Computed values

DFT-r2SCAN run on Ga1 O6 Sc1 Zn3 in R3m, No. 160, for T = 300 K finished: median group speed of heat-carrying modes in the direction of poorest heat conduction = 2.5 km s⁻¹, κ-weighted median phonon lifetime for transport along the least conductive direction = 58 ps
DFT-r2SCAN run on As2 O6 Tl1 in P-31m, No. 162, for T = 600 K finished: median velocity of phonons carrying heat along the best-conducting direction = 2.1 km s⁻¹, median τ of heat-carrying phonons along the κ_max direction = 1.6 ps
DFT-r2SCAN run on O3 Te1 in P6322, No. 182, for T = 600 K finished: median velocity of phonons carrying heat along the best-conducting direction = 3.3 km s⁻¹, median τ of heat-carrying phonons along the κ_max direction = 7.3 ps
r²SCAN+U+rVV10 run on Cl3 Cr1 in C2/m, No. 12, for T = 300 K finished: median velocity of phonons carrying heat along the best-conducting direction = 2.4 km s⁻¹, median τ of heat-carrying phonons along the κ_max direction = 9.7 ps
r²SCAN+rVV10 run on Fr1 Li1 Po1 in P4/nmm, No. 129, for T = 300 K finished: median velocity of phonons carrying heat along the best-conducting direction = 0.90 km s⁻¹, median τ of heat-carrying phonons along the κ_max direction = 12 ps
r²SCAN+U run on hollandite-type MnO2, for T = 600 K finished: median velocity of phonons carrying heat along the best-conducting direction = 4.1 km s⁻¹, median τ of heat-carrying phonons along the κ_max direction = 7.1 ps
DFT-r2SCAN run on MgInGaF6 in P312, at 300 K finished: median group speed of heat-carrying modes in the direction of poorest heat conduction = 1.1 km s⁻¹, κ-weighted median phonon lifetime for transport along the least conductive direction = 1.7 ps
r²SCAN+rVV10 run on InSb-IV in Cmcm, No. 63, for T = 300 K finished: median velocity of phonons carrying heat along the best-conducting direction = 1.9 km s⁻¹, median τ of heat-carrying phonons along the κ_max direction = 2.9 ps